Computed values

Calculations on a single Ir adatom at an A step (with a square microfacet), with Sb in every second site of its edge, of Ir(111) with r²SCAN+rVV10 (remark: this method missed its lab check on metal adatoms; the adatom is metastable, as it's lower once it enters or rearranges the surface; the added element's arrangement is assumed) yield an adsorption energy of the adatom attached to the step from the lower terrace, free-atom reference (negative = bound) of -6.593 eV.

With optB88-vdW//rev-vdW-DF2, we obtain for the reaction MoHCp(CO)3* + O* → MoH(CO)3* + cyclo[CH(O)CHCHCHCH]* on Mo(110) (remark: this method puts whole depositions too far uphill) a reaction energy for separately adsorbed reactants and products of 1.57 eV.

Calculations on a Ge dangling bond (backed by two Ge and one O) with P in place of the Ge near the interface of Al2O3 on Ge(001) (0.2 Å into the Ge from interface 2, the lower (001) face of Ge against Al2O3) with hybrid DFT (HSE06) (remark: one site in one model; shallow levels aren't counted) yield a stable charge q for E_V ≤ E_F ≤ E_C of Ge of 0.00 e.

With a mean-field microkinetic model on r²SCAN+rVV10//rev-vdW-DF2 (worse than guessing on published processes), we obtain for thermal TiSi2 ALD (first pulse: Ti(N(CH3)2)4, second pulse: SiH2I2, substrate: Si-terminated TiSi2(111), Strukturbericht C54) (doses: 10 Pa for 2 s then 100 Pa for 10 s, with 5 s purges) (remark: this model missed its lab check; growth from the precursor alone may be false; the model has no sink for the precursor's carbon, so any that stays limits growth; saturation is unsure, as dense layers rebuild the surface; no growth of TiSi2, with solid SiC favoured; that may be false, as this functional puts deposition too far uphill) a net Si growth per cycle at 100 °C of 0.00 atoms/nm², a net Ti growth per cycle at 100 °C of 0.00 atoms/nm², a net Si growth per cycle at 200 °C of 0.010 atoms/nm² and a net Ti growth per cycle at 200 °C of 0.0051 atoms/nm².

With r²SCAN+rVV10, we obtain for the reaction HfCp2Cl2 → Hf(C5H5)2Cl* + Cl* (HfCp2Cl2 = dichlorobis(cyclopentadienyl)hafnium) at a full inhibitor layer of aniline (bound by aniline → C6H6N* + ½ H2; 2.0 per nm²), less one molecule per cell, on clean (110) surface of tungsten (1.48 nm² supercell) a Bader charge of the reacting Hf atom at the transition state of 1.86 e and a Bader charge of the reacting Cl atom at the transition state of -0.69 e.

With LAK on r²SCAN geometries, we obtain for an O atom (bonded to 3 Ga at 1.83 to 1.95 Å) in amorphous InGaZnO4 (cooled at 270 K/ps) (defect-free, quenched sample 5) (remark: such values missed their lab check; a learned potential made the glass) an electric quadrupole coupling constant C_Q of the O-17 nucleus of 3.42 MHz.

Calculations on loss of one Cl atom from adsorbed Nb(CH3)3Cl2 to the surface, forming Nb(CH3)3Cl* and Cl*, on Si-terminated NbSi2(10-12) with rev-vdW-DF2 (remark: this method missed its lab check; the barrier may be too low, as DFT didn't follow the whole path) yield a transition-state energy relative to the adsorbed reactant of 0.26 eV and a transition-state energy referenced to the vapor-phase reactant of -1.45 eV.

Calculations on Cs (space group Im-3m) (r2SCAN structure) with r²SCAN + spin-orbit coupling + Boltzmann transport with a constant relaxation time (remark: the same calculation in r2SCAN missed its lab check on Hall coefficients for a constant mean free path) yield an ordinary low-field Hall coefficient R_H at 295 K (negative for electrons) of -7.42 ×10⁻¹⁰ m³/C.

With HSE06-D3(BJ)//r²SCAN+rVV10, we obtain for the reaction O-H* + Al(iBu)3 → O-Al(iBu)2* + isobutane (Al(iBu)3 = triisobutylaluminium) on methylated amorphous SiO2 (a model of SiOCH), with 2.8 Si-CH3 and 1.4 OH per nm² (1.45 nm² cell) (remark: r2SCAN+rVV10 missed its lab check on barriers; crowded by its periodic images; one patch of a glass that a learned potential made; the slab may have a lower form) a reaction barrier from the adsorbed state of 0.29 eV.

With DFT (PBEsol), we obtain for Al-doped monoclinic Hf0.5Zr0.5O2 (P21/c) with Al on 6.25% of cation sites and charge-compensating vacancies on 1.56% of O sites (+1% biaxial strain relative to the polar phase's (111) plane, lowest-energy orientation for this phase, one Hf15Zr15Al2O63 SQS cell) (remark: not checked against measurements; the monoclinic phase is strongly distorted) a relative energy with respect to the ferroelectric Pca2_1 film of 39.7 meV per formula unit.

Calculations on one Sc atom filling a single Si vacancy in the uppermost plane of the Ni/Si-terminated NiSi (111) facet (indexed with b < a < c) with rev-vdW-DF2 (remark: this method missed its lab check on pure metals) yield an energy to replace one silicon atom with scandium using the elemental solids as reservoirs of -0.95 eV and a ΔE_seg (this site minus the equivalent site at 4.9 Å depth) of -1.00 eV.

With r²SCAN-D4//ωB97X-D3(BJ), we obtain for gaseous MoO (name: molybdenum monoxide) (remark: the triplet is spin-contaminated, so the true gap may differ much) a triplet–quintet electronic energy gap, E(triplet) − E(quintet) of 0.47 eV.

Calculations on an O vacancy near the SiO2/Si0.5Ge0.5(001) interface, with Si0.5Ge0.5 strained to Si (0.1 Å into the Si0.5Ge0.5 from interface 2, at a site bonded to 2 Si, Fermi level at the VBM of Si0.5Ge0.5, against O2 molecules) with DFT (r2SCAN) (remark: one site in one model; not checked against measurements) yield a ΔH_f (q = 0) of 5.39 eV.

Calculations on Rh(CH3C(O)CHC(CH2)O)(C2H4)2* → Rh(C2H4)2* + CH3C(O)CHC(CH2)O* on Rh(111) with harmonic transition-state theory on RPBE//rev-vdW-DF2 yield a decadic logarithm of the forward rate coefficient in s⁻¹ at 200 °C of 10.2, a decadic logarithm of the forward rate coefficient in s⁻¹ at 300 °C of 10.8, a decadic logarithm of the forward rate coefficient in s⁻¹ at 400 °C of 11.2 and a log10 of the site-normalized backward rate constant in s⁻¹ at unit coverages, 300 °C of 7.3.

Calculations on wurtzite GaN with Y on 16.7% of the cation sites ((0001) film at -1% biaxial strain, one quasi-random Ga40Y8N48 cell, lowest unconstrained path found for polarization reversal in 48 formula units) with r²SCAN+rVV10 yield a transition-state volume per cation of 24.56 Å3, a c/a ratio at the saddle point of 1.650 and a calculated energy band gap (at the transition state) of 2.2 eV.

With optB88-vdW//rev-vdW-DF2, we obtain for H loss from adsorbed Mo(NH)F5 to give MoNF5* and H* on β-Mo2N(001) with Mo/N termination (remark: this method puts whole depositions too far uphill) a reaction energy for separately adsorbed reactants and products of -0.52 eV.

Calculations on a parallel bilayer of BN in Ab Ab stacking (+2% equibiaxial strain, bottom-up stacking notation, uppercase anions) with HSE06-D3(BJ) on r²SCAN+rVV10 geometries (remark: not checked against measurements; sensitive to the layer spacing, which this method didn't relax) yield an energy relative to Ab Bc stacking of 23.08 meV per unit cell.

With DFT (r2SCAN), we obtain for an In atom (bonded to 5 O; 2.49 Å from the defect) at interstitial H (charge -1; as H on metal; nearest metals In at 1.9 Å, Zn at 1.9 Å, Zn at 2.4 Å, In at 2.5 Å and Ga at 3.2 Å) in non-crystalline In–Ga–Zn oxide with [In]:[Ga]:[Zn] = 5:1:6 (remark: such values missed their lab check, which had only other elements; a learned potential made the glass; usually not the lowest form at this charge) a QCC C_Q for In-115 of 120 MHz and a quadrupolar asymmetry parameter η_Q of 0.72.

With DFT (LDA), we obtain for wurtzite-structure Ga0.75Sc0.25N with 12.5% of its cation sites occupied by La (stress-free, single Ga30Sc12La6N48 special quasirandom structure, collective polarization reversal through the hexagonal-BN-like intermediate) (remark: the same calculation in r2SCAN+rVV10 missed its lab check; real films switch at far lower fields) an intrinsic coercive field from max. dE/dP along the path, forward switching of 19.8 MV/cm and an intrinsic coercive field from the maximum slope of the switching path, backward of 21.0 MV/cm.

With r²SCAN + spin-orbit coupling + Boltzmann transport with a constant mean free path, we obtain for NiTiGe (space group Pnma, No. 62) (r²SCAN geometry, b < a < c setting) (remark: the same calculation in r2SCAN missed its lab check; so anisotropic that a polycrystal's value can lie far from the mean) an initial slope dρ_H/dB of the ordinary Hall resistivity for B ∥ a at 295 K (negative if electron-like) of -153 ×10⁻¹⁰ m³/C, a normal Hall coefficient at 295 K (low field along b, negative for n-type conduction) of 56.5 ×10⁻¹⁰ m³/C, a low-field ordinary R_H (295 K, H ∥ c) of 70.1 ×10⁻¹⁰ m³/C and an ordinary Hall coefficient R_0 in the weak-field limit at 295 K, averaged over directions (negative for electron-like carriers) of -8.80 ×10⁻¹⁰ m³/C.

Calculations on the Zn–Y pair (neutral atoms, isolated) (lowest electronic state identified) with scalar-relativistic r²SCAN yield an E(next) − E(lowest) for the electron configurations found at R = 0.25 Å of 0.39 eV, an E(next) − E(lowest) for the electron configurations found at R = 0.3 Å of 0.08 eV, an E(next) − E(lowest) for the electron configurations found at R = 0.4 Å of 0.20 eV, an E(next) − E(lowest) for the electron configurations found at R = 0.45 Å of 0.49 eV, an E(next) − E(lowest) for the electron configurations found at R = 0.5 Å of 0.40 eV and an E(next) − E(lowest) for the electron configurations found at R = 0.6 Å of 0.16 eV.

Calculations on Si (Fd-3m) with In on 0.463% of the Si sites (2.3×10²⁰ cm⁻³) (periodic array of neutral dopants, at the undoped r2SCAN lattice, no spin-orbit coupling) with DFT (r2SCAN) (remark: not checked against measurements) yield an E_v(doped) − E_v(undoped) for the lowest sublevel of the split edge of -0.320 eV, a spectral weight (SW) of the lowest of the levels split from the top of the valence band of 13 %, a dopant-induced energy shift of the second-lowest-lying state split from the valence-band edge of 0.083 eV and a weight of the second-lowest split VBM level in the spectral function of 85 %.

With transition-state theory on HSE06-D3(BJ)//r²SCAN+rVV10, we obtain for Mo(CO)6 adsorbed on a full inhibitor layer of methanesulfonic acid (bound by MeSO3H + NH2* → CH3SO3* + NH3; 3.4 per nm²), less one molecule per cell, on amorphous Si3N4 surface with 4.3 NH2 nm⁻² and 4.3 NH nm⁻² (1.16 nm² supercell) (remark: not checked against measurements; one patch of a glass that a learned potential made; the slab has a lower form; with estimated vibrations) an Arrhenius parameter E_a of molecular desorption at 250 °C of 0.66 eV, a log10 of the first-order rate constant for molecular desorption in s⁻¹ at 150 °C of 8.5, a log10 of the first-order rate constant for molecular desorption in s⁻¹ at 250 °C of 10.1 and a log10 of the first-order rate constant for molecular desorption in s⁻¹ at 350 °C of 11.1.

With DFT (r2SCAN), we obtain for a suspended 0.42 nm diameter [110]-oriented nanowire of CoSi (space group P213, No. 198) (8-atom Co4Si4 repeat unit) (remark: partly reconstructed from the ideal cut; magnetic here, unlike the bulk, perhaps spuriously) a broadened density of states at the Fermi level (E_F in the band gap) of 0.0024 states/(eV atom).

With r²SCAN-D4//ωB97X-D3(BJ), we obtain for the unimolecular gas-phase decomposition of Mo(CO)(N2) to Mo(N2) + CO (remark: not checked against measurements; a ground state's spin is unsure; a ligand is only loosely held, with no true bond) a bond dissociation energy at 0 K of 1.65 eV.

With DFT (r2SCAN), we obtain for an In atom (neighbours O at 2.02, 2.08, 2.13, 2.14 and 2.28 Å; nearest metal Zn at 3.03 Å; 2.6 Å from the defect) at an O vacancy (charge +2; the missing O was bonded to 4 In; nearest metals In at 2.3 Å, In at 2.5 Å, In at 2.6 Å, In at 2.7 Å and Zn at 3.2 Å) in amorphous In-Zn-O with In:Zn = 5:1 (remark: such values missed their lab check, which had only other elements; a learned potential made the glass) a QCC C_Q for In-115 of -207 MHz and a quadrupolar asymmetry parameter η_Q of 0.65.

Calculations on the 18 Ga atoms in non-crystalline In–Ga–Zn oxide with [In]:[Ga]:[Zn] = 2:1:1 (no defects, quench #5) with DFT (r2SCAN) (remark: not checked against measurements; a learned potential made the glass) yield an initial-state contribution to the gallium 1s binding-energy shift, averaged over the 17 atoms bonded to 4 O and referenced to the average of all gallium atoms of 0.01 eV.

With r²SCAN-D4//ωB97X-D3(BJ), we obtain for the reaction N2H2(g) + e⁻ → N2H⁺(g) + H(g) + 2e⁻ (parent molecule: diazene) a 0 K thermochemical limit for the reaction of 10.96 eV.

Calculations on the dissociation step *CH2CH → *CH2 + *CH on the (0001) facet of Ru with optB88-vdW//rev-vdW-DF2 (remark: not checked against measurements) yield a reaction energy for separately adsorbed reactants and products of -0.33 eV.

Calculations on the gas-phase dissociation SnMe3(acac) → SnMe3 + acac (acac: acetylacetonato) with r²SCAN-D4//ωB97X-D3(BJ) (remark: not checked against measurements) yield a bond dissociation energy at 0 K of 3.16 eV.

Calculations on an In atom (bonded to 5 O; 2.76 Å from the defect) at interstitial H (charge +1; as a hydroxyl; nearest metals Zn at 2.5 Å, Zn at 2.6 Å, In at 2.8 Å, Zn at 2.8 Å and Zn at 2.9 Å) in non-crystalline In–Ga–Zn oxide with [In]:[Ga]:[Zn] = 1:1:2 with DFT (r2SCAN) (remark: such values missed their lab check, which had only other elements; a learned potential made the glass) yield a QCC C_Q for In-115 of -272 MHz and a quadrupolar asymmetry parameter η_Q of 0.32.

Calculations on the electron-attachment-induced cleavage of vapor-phase GaClI into neutral GaI and the atomic chlorine anion with B2GP-PLYP-D3(BJ)//ωB97X-D3(BJ) (remark: not checked against measurements) yield a 0 K thermochemical limit for the reaction of -1.33 eV.